Simulation summary

HSE06 run on V_N–F complex near the Si(001)/Si2N2O interface, d_int = 0.2 Å (in Si, from interface #1) (remark: one site in one model; the defect moves or rebonds away from this site; not checked against measurements) finished: F binding energy (positive if bound) relative to interstitial F 3.3 Å into amorphous Si2N2O, Fermi level at the VBM of Si = 2.32 eV, F binding energy (positive if bound) relative to interstitial F 3.3 Å into amorphous Si2N2O, Fermi level at mid-gap of Si = 2.22 eV